{"formula": "MnPO4", "sg": "No. 20", "xc": "r2SCAN+rVV10", "density [g/cm³]": 3.30, "cohesive energy [eV/atom]": 5.30, "experiment": "MnPO4 (purpurite, Pnma): density 3.4 g/cm³"}
{"formula": "MnF3", "sg": "P3121", "xc": "r2SCAN+U", "density [g/cm³]": 3.63, "energy above competing phases [meV/atom]": 11, "experiment": "MnF3 (triclinic, distorted rhombohedral, P-1): density 3.66 g/cm³ (powder, X-ray diffraction)"}
{"formula": "Co3F8", "sg": "C2/m", "xc": "r2SCAN+U", "density [g/cm³]": 4.15, "energy above competing phases [meV/atom]": 29}
{"formula": "PuAu2Si2", "sg": "I4/mmm", "xc": "r2SCAN", "density [g/cm³]": 12.33, "energy above competing phases [meV/atom]": -109, "cohesive energy [eV/atom]": 4.41, "states at Fermi level [per eV per atom]": 0.67}